Computed values

BaSr2Ti3O9 (P4/mmm), neutral V_Ti (site 1 of 2), supercell size: 30 atoms
functional: DFT-PBEsol
remark: doubtful: the moment doesn't fit the electron count, so bands are partly filled on this k-mesh
net spin magnetic moment per cell: 3.744 μB
maximum local spin moment: 0.474 μB

HfCl4 (P-1), neutral Cl vacancy (2-fold site), 30-atom cell, Cl-rich
functional: r²SCAN+rVV10
remark: doubtful: it includes the strain energy of another functional's geometry
E_form: 4.30 eV